Simulation summary

At the DFT-HSE06 level, W_Cu (site 2 of 2) in Cu₃AsSe₄ (I4̄2m, no. 121) (1 in 12) shows a substitution energy of 2.00 eV.

At the EAM (force field) level, the (0001) surface of D024 ZrPd3 (P63/mmc) (20.7 Å film) shows a surface energy of 1.58 J/m².

According to DFT-r2SCAN, Pt substituting for Ni in CoNiAl6 (P-6m2) (1 in 4) has a density of states within about 0.4 eV of the Fermi level of 0.305 states/eV per atom.

According to PET-MAD-S 1.6 (machine-learned potential), neutral v_Au in Sc₅Rh₂Au (Fmmm, no. 69) (32-atom cell, from the pure elements) (remark: doubtful: it relaxed to a cell whose proportions differ from the given one's by over 8%) has a defect formation energy of 2.77 eV.